Simulation summary

RhCs₄SbCl₁₂ (space group P4/mmm) by HSE06 hybrid DFT -> calculated bandgap 1.09 eV
Sm₄Cs₂O₇ (space group R32) by HSE06 hybrid DFT (remark: 4f levels left out) -> calculated bandgap 3.39 eV
cubic Sn₂K₂O₃ by DFT (PBE) -> crystallographic density D_x 3.91 g cm⁻³, E_coh 3.93 eV per atom [experimental value: Sn2K2O3 (rhombohedral, R-3m): density = 3.98 g/cm³]
Fe₃Ni₂F₁₀ (space group C2/m) by r2SCAN+U -> crystallographic density D_x 4.48 g cm⁻³, E_hull (compound itself excluded from the hull) 18 meV per atom
Co₃Ni₃S₈ (space group R-3m) by r2SCAN meta-GGA -> crystallographic density D_x 4.76 g cm⁻³, E_hull (compound itself excluded from the hull) 41 meV per atom, E_coh 4.19 eV per atom, density of states at the Fermi level 0.38 per eV per atom
CuYSe₂ (space group C2/m) by HSE06 hybrid DFT -> magnetic moment 0.00 Bohr magnetons per atom
CrFeB2 (space group I41md) by DFT (PBE) -> crystallographic density D_x 6.53 g cm⁻³, E_hull (compound itself excluded from the hull) 24 meV per atom, E_coh 5.82 eV per atom, density of states at the Fermi level 0.51 per eV per atom
Hg₄AsCl₄ (space group C2/m) by HSE06 hybrid DFT -> calculated bandgap 2.26 eV
Y₂NaRbO₄ (space group P2/m) by HSE06 hybrid DFT -> calculated bandgap 5.07 eV
Pb₂Pd (space group I4/mcm) by DFT (PBEsol) -> crystallographic density D_x 12.58 g cm⁻³, density of states at the Fermi level 0.50 per eV per atom
Be6Nb2VN9 (space group P1) by r2SCAN meta-GGA -> formation enthalpy -1.09 eV per atom
Pt₄La₇As₆ (space group R-3m) by the learned potential PET-MAD, at its own relaxed structure and not DFT's -> MLIP equilibrium volume V_0 25.74 Å^3/atom, formation energy after relaxation with a machine-learned potential only -1.551 eV per atom, ML-predicted energy above hull at the ML-relaxed geometry 27 meV per atom
Be₂K₃H₇ (space group C2) by DFT (PBE) -> crystallographic density D_x 1.33 g cm⁻³, E_hull (compound itself excluded from the hull) 7 meV per atom, E_coh 2.42 eV per atom
Zn(NO3)2 (space group R-3) by r2SCAN+rVV10 -> calculated bandgap 2.87 eV
AuAgCs₂Br₆ (space group I4/mmm) by DFT (PBE) -> formation enthalpy -0.94 eV per atom
ScNiGa (space group Imm2), no spin by DFT (PBE) -> volume per atom 16.1 Å^3/atom